Within GGA-PBEsol, ordered Ge$_{0.25}$Si$_{0.75}$O$_2$ (space group No. 47) is found to have a formation energy of -2.54 eV/atom.
MgAl$_2$O$_4$ (space group No. 74) was studied in GAM, where its formation energy equals -2.37 eV/atom. Experiment gives MgAl2O4 (spinel, Fd-3m) a formation enthalpy of -2299.1 kJ/mol (298.15 K, about 15% inversion).
PdSnSe$_3$ (space group No. 12) was studied in r2SCAN+rVV10, where its formation energy equals -0.37 eV/atom.
Y$_3$AlAs$_4$ (space group No. 160) was studied in WC, where its formation energy equals -0.79 eV/atom.